DFT results

Within BEEF-vdW, ordered Sr₀.₅Ca₀.₅HgSn (No. 156) is found to have a density of states within about 0.2 eV of the Fermi level of 0.206 states/eV per atom.
PtAu₂Zn (No. 123) was studied in PBEsol, where its density of states within about 0.2 eV of the Fermi level equals 0.166 states/eV per atom, its mean Fermi velocity equals 7.638 10⁵ m/s, its shear modulus (Hill average) equals 59.79 GPa, its Young's modulus (Hill average) equals 162.3 GPa, its elastic constant C11 equals 247.8 GPa and its elastic constant C12 equals 154.1 GPa.
Within vdW-DF-cx, V₃PtB₄ (No. 47) is found to have a density of states within about 0.2 eV of the Fermi level of 0.822 states/eV per atom.
NbTi₂SiC₄ (No. 156) was studied in HSE06, where its density of states within about 0.2 eV of the Fermi level equals 0.229 states/eV per atom.
Zr₄LiCu (No. 65) was studied in SCAN+rVV10, where its density of states within about 0.2 eV of the Fermi level equals 0.582 states/eV per atom.
TaRu₂Ti (No. 225) was studied in r²SCAN, where its density of states within about 0.2 eV of the Fermi level equals 0.862 states/eV per atom, its mean Fermi velocity equals 3.358 10⁵ m/s, its Drude plasma energy (mean over directions) equals 4.965 eV and its resistivity times mean free path, ρλ (mean over directions) equals 10.10 10⁻¹⁶ Ω m².
Within HSE06, Mg7Ga (Fm-3m) (remark: doubtful: differences from other cells or methods may come from unequal k-meshes, smearings or other settings) is found to have a density of states within about 0.2 eV of the Fermi level of 0.359 states/eV per atom.
Ca₂PdCuN₂ (No. 47) was studied in PBEsol (remark: doubtful: it relaxed to a cell whose proportions differ from the given one's by over 8%), where its density of states within about 0.2 eV of the Fermi level equals 0.388 states/eV per atom, its shear modulus (Hill average) equals 50.94 GPa, its Young's modulus (Hill average) equals 131.4 GPa, its Drude plasma energy (mean over directions) equals 3.351 eV, its resistivity times mean free path, ρλ (mean over directions) equals 21.60 10⁻¹⁶ Ω m² and its Poisson's ratio (Hill average) equals 0.290.
YMnF₆ (No. 225) was studied in PBEsol, where its density of states within about 0.2 eV of the Fermi level equals 0.493 states/eV per atom, its spin polarisation near the Fermi level equals 100 % and its largest spin moment on one atom equals 3.417 μB.
Within LDA, IrPtNiAl₃ (No. 99) is found to have a density of states within about 0.2 eV of the Fermi level of 0.307 states/eV per atom.
Within r2SCAN+D3(BJ), VIr₂Zn (No. 123) is found to have a density of states within about 0.2 eV of the Fermi level of 0.713 states/eV per atom and a mean Fermi velocity of 5.122 10⁵ m/s.
AuCd₅ (No. 189) was studied in LDA, where its density of states within about 0.2 eV of the Fermi level equals 0.192 states/eV per atom.
Within r2SCAN+SOC, AgMgBi (No. 12) is found to have a density of states within about 0.2 eV of the Fermi level of 0.086 states/eV per atom.
Within BLYP, ordered TaAs₀.₅P₀.₅ (No. 44) is found to have a density of states within about 0.2 eV of the Fermi level of 0.156 states/eV per atom and a mean Fermi velocity of 3.208 10⁵ m/s.
Within rSCAN, CaPdAu₄ (No. 216) is found to have a density of states within about 0.2 eV of the Fermi level of 0.207 states/eV per atom.
InSbTe₃ (No. 160) (+1.5% shear strain between [1-100] and [0001]) was studied in rVV10, where its density of states within about 0.2 eV of the Fermi level equals 0.165 states/eV per atom, its energy relative to the unstrained cell equals 0.048 meV/atom and its shear stress equals 0.035 GPa.
Within rVV10, Mg₃Cu₂In (No. 123) (on the lattice of Mg3Pd2In) is found to have a density of states within about 0.2 eV of the Fermi level of 0.324 states/eV per atom.
Within r2SCAN+SOC, SnNbS₃Se (No. 156) is found to have a density of states within about 0.2 eV of the Fermi level of 0.402 states/eV per atom.
ZnMnSn (No. 129) (on the lattice of MgMnSn) was studied in AM05, where its density of states within about 0.2 eV of the Fermi level equals 0.767 states/eV per atom, its spin polarisation near the Fermi level equals -23.68 % and its largest spin moment on one atom equals 2.867 μB.
Within vdW-DF, Cu₇Si (No. 225) (remark: doubtful: the k-mesh, or the interpolation on it, may be too coarse) is found to have a density of states within about 0.2 eV of the Fermi level of 0.263 states/eV per atom.
Ta₂W₂Mo (No. 107) was studied in optB86b-vdW, where its density of states within about 0.2 eV of the Fermi level equals 0.510 states/eV per atom.
LaPdZn₂Al (No. 44) was studied in PBEsol, where its density of states within about 0.2 eV of the Fermi level equals 0.691 states/eV per atom, its shear modulus (Hill average) equals 21.44 GPa, its Young's modulus (Hill average) equals 59.47 GPa, its Drude plasma energy (mean over directions) equals 5.162 eV, its resistivity times mean free path, ρλ (mean over directions) equals 10.21 10⁻¹⁶ Ω m² and its Poisson's ratio (Hill average) equals 0.387.
Within PBEsol+SOC, ScMn5 (F-43m) (remark: not the ground state) is found to have a density of states within about 0.2 eV of the Fermi level of 2.479 states/eV per atom, a largest spin moment on one atom of 3.825 μB and a largest orbital moment on one atom, in size of 0.013 μB.
TiCr₅ (No. 12) (-0.8% biaxial strain in the (010) plane) was studied in LDA, where its density of states within about 0.2 eV of the Fermi level equals 0.665 states/eV per atom.
Within PBEsol, HfIr₇ (No. 225) is found to have a density of states within about 0.2 eV of the Fermi level of 0.732 states/eV per atom, a shear modulus (Hill average) of 204.0 GPa, a Young's modulus (Hill average) of 511.1 GPa, an elastic constant C11 of 550.8 GPa, an elastic constant C12 of 241.1 GPa and an elastic constant C44 of 245.4 GPa.
Within PBEsol, TiMoRu6 (P4/mmm) is found to have a density of states within about 0.2 eV of the Fermi level of 1.157 states/eV per atom, a shear modulus (Hill average) of 140.3 GPa, a Young's modulus (Hill average) of 363.6 GPa, an elastic constant C11 of 424.8 GPa, an elastic constant C12 of 235.2 GPa and an elastic constant C13 of 233.5 GPa.
SrAg₄Sb₂ (No. 166) was studied in rVV10, where its density of states within about 0.2 eV of the Fermi level equals 0.155 states/eV per atom.
Ca₂Rh₃Ni (No. 166) was studied in r²SCAN, where its density of states within about 0.2 eV of the Fermi level equals 0.817 states/eV per atom.
Within PBEsol, NbNiCuAl (P63mc) (on the lattice of ZrNiCuAl) is found to have a density of states within about 0.2 eV of the Fermi level of 0.591 states/eV per atom.
FeSe (ferrous selenide) (No. 194) was studied in OFR2, where its density of states within about 0.2 eV of the Fermi level equals 1.010 states/eV per atom, its mean Fermi velocity equals 3.146 10⁵ m/s, its spin polarisation near the Fermi level equals -37.90 % and its largest spin moment on one atom equals 2.343 μB.
Within r²SCAN, Nb₄CN (No. 65) is found to have a density of states within about 0.2 eV of the Fermi level of 0.626 states/eV per atom.
TiNb (No. 139) was studied in r²SCAN, where its density of states within about 0.2 eV of the Fermi level equals 1.687 states/eV per atom.